{"compound": "Ta6C2N", "space_group": "P312", "system": "+1.5% biaxial strain in the (0001) plane", "method": "DFT-PBE", "strain normal to the (0001) plane [%]": -1.139}